First-principles data

At the hybrid DFT (HSE06) level, CsScBr4 (cesium scandium bromide) (#14) shows a formation energy of -1.98 eV per atom.

According to DFT (r2SCAN), Ge4Si2Sn (#2) has a formation energy of 0.05 eV per atom.

According to DFT (r2SCAN), ordered PbZr0.75Ti0.25O3 (#107) has a formation energy of -2.65 eV per atom.

At the DFT-PBEsol level, Ge3O4Sc4Zn (#115) shows a formation energy of -2.13 eV per atom.